DFT results

When α-Zr in P63/mmc (-1.2% biaxial strain in the (0001) plane) is calculated with PET-MAD-S 1.6 (machine-learned potential), the lowest optical phonon at the zone centre (negative if imaginary) is 86.37 cm⁻¹. When NiCuF4 in Cmmm (under uniaxial strain of +3% in the [100] direction, other dimensions fixed) is calculated with DFT (PBE) (remark: doubtful), the density of states within about 0.2 eV of the Fermi level is 0.646 states/eV per atom, the spin polarisation near the Fermi level is 89.99 %, the largest spin moment on one atom is 1.576 μB, the energy relative to the unstrained cell is 6.147 meV/atom and the uniaxial stress, positive in tension is 5.335 GPa. We ran LAK on TaAs in P6_3mc and found that its density of states within about 0.2 eV of the Fermi level is 1.171 states/eV per atom and its mean Fermi velocity is 3.734 10⁵ m/s. We ran vdW-DF-C09 on CsCl-type RhMg in Pm-3m (remark: doubtful) and found that its density of states within about 0.2 eV of the Fermi level is 0.602 states/eV per atom. When AuGaSeTe in P3m1 is calculated with PBE+D3(BJ), the density of states within about 0.4 eV of the Fermi level is 0.458 states/eV per atom. We ran PET-OMAD-S (machine-learned potential) on PdAg2H4 in I4/mmm and found that its lowest optical phonon at the zone centre (negative if imaginary) is -184.1 cm⁻¹. We ran DFT-LDA on Hf2S3Se in P3m1 and found that its volume is 21.2 Å³/atom. We ran DFT (PBE) on HfSiC2 in P3m1 (38% unlike-species pairs, P3m1 ordering) and found that its energy relative to the P3m1 order with 25% unlike pairs is 24.17 meV/atom.